single Pt adatom at a densely packed step edge of Rh(100) by transition-state theory on r²SCAN+rVV10 with PBEsol's prefactor (remark: this method missed its lab check on barriers; the program warned about an electronic state; the slab's magnetism may be an artefact) => terrace hopping rate per path at 25 °C 4.6e-06 s⁻¹, terrace hopping rate per path at 100 °C 0.016 s⁻¹, terrace hopping rate per path at 250 °C 180 s⁻¹, terrace hopping rate per path at 400 °C 32000 s⁻¹
Ta(110) (clean surface), ordered monolayer of the thiol C11H24S (R-SH → RS* + ½ H2, R = undecyl), 4.35 molecules/nm², 1 per cell by optB88-vdW on rev-vdW-DF2 geometries (remark: not checked against measurements; noisy by about 0.05 eV) => Φ_bare 4.99 eV
wurtzite AlN (P63mc, #186), pair made of zirconium incorporated on the aluminum sublattice and silicon incorporated on the aluminum sublattice, charge +1, spin 1/2, about C1 symmetry, nucleus: Al with 4 N at 1.88 to 1.90 Å, 3.28 Å from the atom with the most spin by HSE06 => ²⁷Al quadrupolar coupling constant -1.80 MHz, quadrupolar asymmetry parameter ηQ 0.76, ∫(ρ↑ − ρ↓) dV over the atom's Voronoi cell 0.009 electrons, spin-up minus spin-down s occupation in the atom's PAW sphere 0.001 electrons, integrated p spin density inside the atomic PAW sphere 0.002 electrons, d-projected spin magnetization within the atom's PAW sphere 0.001 electrons
reactant complex of the gas-phase oxidative addition WCp2 + HF → WHCp2F, S = 1 by ωB97X-D3(BJ) => F–H distance (bond broken in the reaction) 0.95 Å, F-H Mayer bond order (bond broken by the reaction) 0.87, W–F separation for the bond created by the reaction 3.44 Å, Mayer bond index of the W-F bond that the reaction creates 0.03, W–H separation for the bond created by the reaction 2.50 Å, Mayer bond index of the W-H bond that the reaction creates 0.10
polar orthorhombic (Pca21) HfO2 with Sr on 6.25% of the cation sites and Mo on 6.25% of the cation sites, stress-free, one quasi-random Hf28Sr2Mo2O64 cell, lowest unconstrained path found for polarization reversal in 32 formula units by PBEsol (remark: not checked against measurements; the saddle is unconfirmed) => ferroelectric switching energy barrier 14.9 meV per formula unit
H adatom on Ir(111) precovered with 1.9 hexafluoroacetylacetonate per nm², 1.61 nm² cell, hfac: hexafluoroacetylacetonate by rev-vdW-DF2 => d_min(H–Ir), adsorbate H to surface Ir 1.60 Å
clean InAs(001)-β2(2×4), reaction In(CH3)3(g) → In(CH3)2* + CH3* (dissociative adsorption) at the two atoms of one dimer (bare As and bare As), the dimer is a top one, 2.96 nm² cell by RPBE//r²SCAN+rVV10 (remark: not checked against measurements) => adsorption energy before reaction (negative if bound) 0.14 eV, reaction energy from separated reactants to product -0.57 eV
reaction Cu(dmap)2* → Cu(dmap)* + dmap* on Al-terminated θ-CuAl2(001) precovered with 21.9 Cu per nm², 1.83 nm² cell, dmap: 1-dimethylamino-2-propoxide by optB88-vdW//rev-vdW-DF2 (remark: the same calculation in rev-vdW-DF2 missed its lab check on clean surfaces' barriers; the layer has a lower arrangement that the search missed; the saddle has no imaginary mode on a rigid slab; the layer rearranges into a lower form than its reference; the layer is metastable; the clean surface was searched harder than the layer; the clean surface's value is doubtful) => change in apparent activation energy relative to the clean surface, both measured from the gas phase 0.82 eV